Calculated properties

compound	symmetry	system	functional	result
Cr3Si-type Nb3Rh	-	Cu-for-Rh substitution, 1/8 substitution	hybrid DFT (HSE06)	density of states within about 0.4 eV of the Fermi level 0.610 states/eV per atom
orthorhombic Ag2Pt5Rh2	Imm2	-	DFT-LDA	formation energy 0.10 eV/atom
tetragonal Al4Co5W	P4/mmm	-	PET-OMat-S (machine-learned potential)	formation energy -0.47 eV/atom
(110) cubic CoGaNbRh surface	F-43m	film thickness 6.4 Å	hybrid DFT (HSE06)	theoretical band gap 0.00 eV